Simulation summary

crystal, case, method, remark, result
In2O3 (amorphous), "In atom (bonded to 5 O; to 6 O without the defect; 2.66 Å from the defect) at an O vacancy (charge +2; the missing O was bonded to 4 In; nearest metals In at 2.2 Å, In at 2.3 Å, In at 2.3 Å, In at 2.7 Å and In at 3.6 Å)", r2SCAN meta-GGA, "such values missed their lab check, which had only other elements; a learned potential made the glass; includes a lasting rearrangement of the glass", ¹¹⁵In quadrupolar coupling constant C_Q 350 MHz; asymmetry η_Q of the quadrupole coupling tensor 0.56
"InGaZnO4 (amorphous, quench rate = 270 K/ps)", "In atom (bonded to 6 O at 2.12 to 2.32 Å), defect-free quenched configuration #8", LAK on r2SCAN geometries, "such values missed their lab check, which had only other elements; a learned potential made the glass; the sign means little, as η is near 1", ¹¹⁵In quadrupolar coupling constant C_Q -86 MHz
amorphous phase of In-Ga-Zn-O with 2:1:1 cation stoichiometry, "In atom (bonded to 5 O; 3.50 Å from the defect) at an O vacancy holding one H (charge +1; as H on metal; the missing O was bonded to 2 In and 2 Zn; nearest metals Zn at 2.0 Å, In at 2.2 Å, In at 2.2 Å, Zn at 2.5 Å and Zn at 3.5 Å)", r2SCAN meta-GGA, "such values missed their lab check, which had only other elements; a learned potential made the glass", ¹¹⁵In quadrupolar coupling constant C_Q -157 MHz; asymmetry η_Q of the quadrupole coupling tensor 0.80
amorphous phase of In-Ga-Zn-O with 4:1:1 cation stoichiometry, "In atom (bonded to 5 O; to 6 O without the defect; 2.35 Å from the defect) at an O vacancy holding one H (charge +1; as H on metal; the missing O was bonded to 3 In and 1 Zn; nearest metals Zn at 1.9 Å, In at 2.1 Å, In at 2.2 Å, In at 2.4 Å and In at 3.6 Å)", r2SCAN meta-GGA, "such values missed their lab check, which had only other elements; a learned potential made the glass; the sign means little, as η is near 1", ¹¹⁵In quadrupolar coupling constant C_Q -187 MHz; asymmetry η_Q of the quadrupole coupling tensor 0.93
amorphous phase of In-Ga-Zn-O with 3:1:1 cation stoichiometry, "In atom (bonded to 5 O at 2.06 to 2.21 Å), defect-free quenched configuration #4", r2SCAN with semicore states, "such values missed their lab check, which had only other elements; a learned potential made the glass", ¹¹⁵In quadrupolar coupling constant C_Q 246 MHz
amorphous phase of In-Ga-Zn-O with 3:1:2 cation stoichiometry, "In atom (bonded to 6 O at 2.13 to 2.28 Å), defect-free quenched configuration #1", r2SCAN meta-GGA, "such values missed their lab check, which had only other elements; a learned potential made the glass", ¹¹⁵In quadrupolar coupling constant C_Q 155 MHz; asymmetry η_Q of the quadrupole coupling tensor 0.63
amorphous In-Ga oxide (In:Ga = 3:1), "In atom (bonded to 6 O at 2.10 to 2.42 Å), defect-free, quenched sample 3", HSE06 on r2SCAN geometries, "such values missed their lab check, which had only other elements; a learned potential made the glass", ¹¹⁵In quadrupolar coupling constant C_Q 208 MHz
amorphous phase of In-Ga-Zn-O with 1:4:1 cation stoichiometry, "In atom (bonded to 5 O at 2.03 to 2.26 Å), defect-free quenched configuration #1", r2SCAN with semicore states, "such values missed their lab check, which had only other elements; a learned potential made the glass; the sign means little, as η is near 1", ¹¹⁵In quadrupolar coupling constant C_Q 254 MHz
"indium gallium oxide (amorphous, 1 In per 1 Ga)", "In atom (bonded to 5 O; to 6 O without the defect; 2.38 Å from the defect) at an O vacancy holding one H (charge -1; as H on metal; the missing O was bonded to 2 In and 1 Ga; nearest metals Ga at 1.7 Å, In at 2.3 Å, In at 2.4 Å, Ga at 3.1 Å and In at 3.2 Å)", LAK on r2SCAN geometries, "such values missed their lab check, which had only other elements; a learned potential made the glass; metals trap two of the electrons, and in HSE06 such forms are almost never as stable as charge +1; the sign means little, as η is near 1", ¹¹⁵In quadrupolar coupling constant C_Q -260 MHz
amorphous phase of In-Ga-Zn-O with 5:1:6 cation stoichiometry, "In atom (bonded to 5 O; 3.76 Å from the defect) at an O vacancy (charge 0; the missing O was bonded to 1 In and 3 Zn; nearest metals In at 1.5 Å, Zn at 1.5 Å, Zn at 2.4 Å, Zn at 2.9 Å and In at 3.5 Å)", HSE06 on r2SCAN geometries, "such values missed their lab check, which had only other elements; a learned potential made the glass; it may ionize in a larger cell", ¹¹⁵In quadrupolar coupling constant C_Q 81 MHz
amorphous phase of In-Ga-Zn-O with 4:2:3 cation stoichiometry, "In atom (bonded to 6 O at 2.11 to 2.34 Å), defect-free quenched configuration #3", r2SCAN meta-GGA, "such values missed their lab check, which had only other elements; a learned potential made the glass", ¹¹⁵In quadrupolar coupling constant C_Q -226 MHz; asymmetry η_Q of the quadrupole coupling tensor 0.66
amorphous In-Zn oxide (In:Zn = 1:1), "In atom (bonded to 5 O; 2.72 Å from the defect) at interstitial H (charge -1; as a hydroxyl; nearest metals Zn at 2.4 Å, Zn at 2.5 Å, In at 2.5 Å, In at 2.6 Å and In at 2.7 Å)", HSE06 on r2SCAN geometries, "such values missed their lab check, which had only other elements; a learned potential made the glass; it may ionize in a larger cell; metals trap two of the electrons, and in HSE06 such forms are almost never as stable as charge +1; includes a lasting rearrangement of the glass", ¹¹⁵In quadrupolar coupling constant C_Q 254 MHz
amorphous In-Ga-Zn oxide (In:Ga:Zn = 1:2:1), "In atom (bonded to 6 O; 3.45 Å from the defect) at an O vacancy holding two H (charge 0; as two H on metals; the missing O was bonded to 3 In; nearest metals In at 2.1 Å, In at 2.1 Å, In at 2.1 Å, Ga at 3.2 Å and Zn at 3.7 Å)", HSE06 on r2SCAN geometries, "such values missed their lab check, which had only other elements; a learned potential made the glass", ¹¹⁵In quadrupolar coupling constant C_Q 169 MHz
amorphous In-Ga-Zn oxide (In:Ga:Zn = 10:1:1), "In atom (bonded to 6 O; to 5 O without the defect; 3.35 Å from the defect) at an O vacancy (charge +2; the missing O was bonded to 3 In; nearest metals In at 1.7 Å, In at 2.3 Å, In at 2.4 Å, In at 3.1 Å and In at 3.3 Å)", HSE06 on r2SCAN geometries, "such values missed their lab check, which had only other elements; a learned potential made the glass; includes a lasting rearrangement of the glass; the sign means little, as η is near 1", ¹¹⁵In quadrupolar coupling constant C_Q -281 MHz
"indium gallium oxide (amorphous, 1 In per 2 Ga)", "In atom (bonded to 6 O at 2.04 to 2.40 Å), defect-free quenched configuration #2", r2SCAN with semicore states, "such values missed their lab check, which had only other elements; a learned potential made the glass", ¹¹⁵In quadrupolar coupling constant C_Q -295 MHz
amorphous In-Zn oxide (In:Zn = 5:1), "In atom (bonded to 6 O at 2.05 to 2.38 Å), defect-free, quenched sample 1", LAK on r2SCAN geometries, "such values missed their lab check, which had only other elements; a learned potential made the glass", ¹¹⁵In quadrupolar coupling constant C_Q -277 MHz